Simulation summary

Calculations on Ba₇SnB₆O₁₈ [R-3] (at 300 K) with r2SCAN yield a cubic anharmonic force as a percentage of the harmonic force at classical thermal displacements of 14, a four-phonon scattering as a percentage of all scattering of heat-carrying phonons of 13 and a percentage contribution of tunneling to thermal conductivity of 26.
With r2SCAN+U, we obtain for TiFeBi₂O₆ [P1] (at 300 K) a cubic anharmonic force as a percentage of the harmonic force at classical thermal displacements of 16, a four-phonon scattering as a percentage of all scattering of heat-carrying phonons of 16 and a percentage contribution of tunneling to thermal conductivity of 28.